Calculated properties

With PBEsol ΔSCF on r2SCAN+rVV10 geometries, we obtain for a surface W atom (bonded to 10 W, and to O of the adsorbate; 0.1 Å above the adsorbate-free surface's top heavy atom; one of 2 alike) beside reacted MoO2Cl2 (split into ClMoO2 (on W) and Cl (on W)) on bare W(110) slab (at a coverage of 0.88/nm²) (remark: its lab check passed, but had no case like this; other products may be lower) a core-level W 4f7/2 binding energy (from the Fermi level, calibrated to one measured line) of 31.47 eV and a core-level W 4f7/2 binding-energy shift (relative to the substrate's own line) of 0.08 eV.